When the band of the bend of OH bonded to Si (the highest in wavenumber of 3 such; one mode per cell) at the reacting site before the step Hf-O-H* + TiCl4 → Hf-O-TiCl3* + HCl (earlier: HfCl4 binds at O-H and loses Cl as HCl, then H2O replaces the grafted group's Cl with OH, releasing HCl (three times)) on α-cristobalite SiO2(101) surface with 4.9 single silanol groups per nm² (lateral cell size 1.6 nm²) is calculated with DFT (PBEsol) (remark: not checked against measurements; rough, from few k-points), the IIR per cell (in-plane, x + y) is 45 km/mol.